Computed values

We ran r²SCAN+U on Ni2MnFeH2Te2O12 [P21, No. 4] and found that its bulk modulus K is 153 GPa.

When B20 manganese monosilicide (double counting: fixed, bands: pbesol, kelvin: 600) is calculated with PBEsol+DMFT at 600 K with a fixed double counting, the relative DMFT spectral weight of the magnetic ions at the poorer gap edge (taken as 0 for no gap or a gap set by a wide band) is 0.00 %.

When Ag2(BF4)F2 [Pm, No. 6] is calculated with r²SCANh, the average volume per atom is 15.9 Å^3/atom.

We ran r2SCAN meta-GGA on Y4RuCd [F-43m, No. 216] and found that its mass per unit volume is 5.98 g/cm^3, its energy relative to competing phases is 1 meV atom⁻¹, its E_coh per atom is 4.30 eV atom⁻¹ and its total density of states (TDOS) at E_F is 0.85 per eV per atom.

We ran r2SCAN meta-GGA on an YCo4Si2(301) slab [P42/mnm, No. 136] and found that its surface formation energy is 1.95 J m-2.

When Sr3VO5 [Imma, No. 74] is calculated with r²SCAN+U, the mass per unit volume is 4.29 g/cm^3 and the energy relative to competing phases is 94 meV atom⁻¹.

We ran r²SCAN+U on MnTeO4 [I41md, No. 109] and found that its shear modulus μ is 63 GPa and its elastic modulus is 169 GPa.

We ran r2SCAN meta-GGA on VWNi2 [P21/m, No. 11] and found that its ΔE_f is -0.12 eV atom⁻¹.

When CaRu2O5 [P42/mnm] is calculated with HSE06 hybrid DFT, the calculated band gap is 1.67 eV.

When the (001) surface of LiGaSiSe4 [Pc] is calculated with r2SCAN meta-GGA, the surface formation energy is 0.46 J m-2.

We ran r2SCAN meta-GGA on a Pt2MoO7(110) slab [C2, No. 5] and found that its surface formation energy is 1.33 J m-2.

When Hf4Mo [P213, No. 198] (spin polarisation off) is calculated with r2SCAN meta-GGA, the average volume per atom is 20.9 Å^3/atom.

When CoNiGe [Pnma] is calculated with r2SCAN meta-GGA, the average volume per atom is 11.6 Å^3/atom.

We ran r²SCAN+rVV10 on CuGaP [Pmm2, No. 25] (spin polarisation off) and found that its mass per unit volume is 5.33 g/cm^3, its E_coh per atom is 3.88 eV atom⁻¹ and its total density of states (TDOS) at E_F is 0.117 per eV per atom.

When Cu5O4F [P-1, No. 2] is calculated with r2SCAN meta-GGA, the ΔE_f is -0.86 eV atom⁻¹.

We ran r2SCAN meta-GGA on Li8FeCo7Ge8 [P-4m2] and found that its mass per unit volume is 5.23 g/cm^3, its energy relative to competing phases is 44 meV atom⁻¹, its E_coh per atom is 3.60 eV atom⁻¹ and its total density of states (TDOS) at E_F is 0.28 per eV per atom.